Simulation summary

rock-salt KF (r²SCAN-relaxed geometry) was studied in diffusion Monte Carlo, where its atomization energy per atom equals 3.81 eV atom⁻¹. Experimentally, it has a cohesive energy of 3.77 eV per atom.
Within r2SCAN, Li$_{2}$WO$_{3}$(TeO$_{3}$) (space group P2$_{1}$/c) is found to have an atomization energy per atom of 5.05 eV atom⁻¹.
Within r2SCAN, half-Heusler HfCoSb (space group F-43m) is found to have an atomization energy per atom of 5.25 eV atom⁻¹.
Within r2SCAN, spinel CdCr$_{2}$O$_{4}$ (space group Fd-3m) is found to have an atomization energy per atom of 4.90 eV atom⁻¹.